Calculated properties

Calculations on triclinic Lu<sub>2</sub>ScCuO<sub>6</sub> in P-1 with DFT-HSE06 yield an average distance from Sc to its 6 nearest neighbors of 2.137 Å. Calculations on monoclinic Sc<sub>5</sub>In<sub>3</sub>C<sub>4</sub>S<sub>4</sub> in Cm with DFT-r2SCAN yield an average distance from Sc to its 6 nearest neighbors of 2.520 Å and an average distance from In to its 6 nearest neighbors of 2.546 Å. Calculations on Mg3ScAlSiO8 in Cm with DFT-HSE06 yield an average distance from Sc to its 6 nearest neighbors of 2.130 Å and an average distance from Al to its 6 nearest neighbors of 2.024 Å. With DFT-r2SCAN, we obtain for Y3Sc3P2As3Sb in Cm an average distance from Sc to its 6 nearest neighbors of 2.813 Å and an average distance from Y to its 6 nearest neighbors of 2.871 Å. With DFT-r2SCAN, we obtain for monoclinic Y<sub>2</sub>Sc<sub>3</sub>SiTe<sub>5</sub> in C2/m an average distance from Sc to its 6 nearest neighbors of 2.947 Å and an average distance from Y to its 6 nearest neighbors of 2.994 Å. With DFT-HSE06, we obtain for Rb3LuSc2Po6 in C2/m an average distance from Sc to its 6 nearest neighbors of 3.055 Å and an average distance from Lu to its 6 nearest neighbors of 3.133 Å. Calculations on monoclinic Ca<sub>2</sub>ScIn<sub>3</sub>O<sub>8</sub> in Cm with DFT-HSE06 yield an average distance from Sc to its 6 nearest neighbors of 2.143 Å and an average distance from In to its 6 nearest neighbors of 2.196 Å. Calculations on monoclinic Mg<sub>3</sub>Lu<sub>2</sub>ScN<sub>3</sub>O<sub>3</sub> in C2/m with DFT-HSE06 yield an average distance from Sc to its 6 nearest neighbors of 2.221 Å and an average distance from Lu to its 6 nearest neighbors of 2.272 Å. With DFT-r2SCAN, we obtain for monoclinic Sc<sub>2</sub>GeO<sub>5</sub> in C2/c an average distance from Sc to its 6 nearest neighbors of 2.117 Å. Calculations on triclinic In<sub>4</sub>Ga<sub>2</sub>ScAlO<sub>12</sub> in P1 with DFT-r2SCAN yield an average distance from Sc to its 6 nearest neighbors of 2.139 Å. With DFT-HSE06, we obtain for monoclinic LuSc<sub>3</sub>C<sub>2</sub>F<sub>4</sub> in Cm an average distance from Sc to its 6 nearest neighbors of 2.252 Å and an average distance from Lu to its 6 nearest neighbors of 2.323 Å. With DFT-r2SCAN, we obtain for Sc4GeBiTe2 in P2/m an average distance from Sc to its 6 nearest neighbors of 2.925 Å. With DFT-HSE06, we obtain for monoclinic ScLaSe<sub>3</sub> in P2<sub>1</sub>/m an average distance from Sc to its 6 nearest neighbors of 2.726 Å. With HSE06+D3, we obtain for monoclinic Sc<sub>2</sub>Sb<sub>2</sub>S<sub>3</sub>Te<sub>3</sub> in Pm an average distance from Sc to its 6 nearest neighbors of 2.779 Å.